Simulation summary

| crystal | space group | case | theory | remark | result |
|---|---|---|---|---|---|
| In$_2$Al$_4$As$_3$P$_3$ | No. 156 | +0.75% biaxial strain in the (0001) plane | DFT-HSE06 | - | calculated smallest direct gap 1.851 eV; hole mass (harmonic mean over directions) 0.295 m_e; energy relative to the unstrained cell 1.259 meV/atom; mean in-plane stress, positive in tension 1.157 GPa |
| γ-Ti$_3$O$_5$ | - | - | MS-PBEl | doubtful: the average over energy may be far from the value at the Fermi level itself, and can even change the other way | density of states within about 0.4 eV of the Fermi level 0.629 states/eV per atom |
| Pb$_2$SiGe$_2$ | No. 160 | - | PET-OMat-S (machine-learned potential) | - | elastic constant C44 1.38 GPa; Poisson's ratio (Hill average) 0.431 |
| Ti$_2$Co$_2$SiGe | No. 6 | Pm order with 58% unlike pairs | DFT-r2SCAN | - | formation energy -0.67 eV per atom |
| Sr$_2$NiPdTe$_4$ | No. 12 | - | DFT-PBEsol | - | density of states within about 0.2 eV of the Fermi level 0.349 states/eV per atom |
| Hf$_2$ZrTiO$_8$ | No. 12 | - | evGW0@r2SCAN | - | calculated smallest direct gap 4.700 eV |
| SrPt$_4$Sn | No. 216 | - | PET-OMAD-S (machine-learned potential) | - | shear modulus (Hill average) 11.10 GPa; Young's modulus (Hill average) 32.48 GPa; elastic constant C11 200.3 GPa; elastic constant C12 117.1 GPa; elastic constant C44 2.53 GPa; Poisson's ratio (Hill average) 0.463 |
| YGa$_3$ | No. 221 | -2% biaxial strain in the (001) plane | PET-MAD-S 1.6 (machine-learned potential) | - | energy relative to the unstrained cell 7.030 meV/atom; mean in-plane stress, positive in tension -3.054 GPa |
| BaMg$_2$Pd | No. 63 | - | DFT-PBEsol | - | volume 26.1 Å³ per atom |
| La3YAu4Ge4 | C2/m | - | BLYP | doubtful: it includes the strain energy of another functional's geometry | formation energy -0.79 eV per atom |
| Y$_2$TaNbSn$_2$ | No. 115 | +1.5% shear strain between [110] and [001] | DFT-r2SCAN | - | mean distance to the nearest neighbour 2.973 Å; shortest distance from Ta to its first shell of neighbours 2.929 Å; longest distance from Ta to its first shell of neighbours 2.989 Å |
| Ag$_5$Sn | No. 38 | - | vdW-DF | doubtful: it includes the strain energy of another functional's geometry | formation energy 0.11 eV per atom |